First-principles data

pseudomorphic Pt on V(110) | r2SCAN+rVV10 (remark: this method missed its lab check on wetting; the slab's magnetism may be an artefact) | layer 2 addition energy per atom, relative to the equilibrium bulk metal 0.27 eV | overlayer-to-subsurface energy difference per atom, E_sub − E_surf, for the first ML capped by one substrate layer 0.71 eV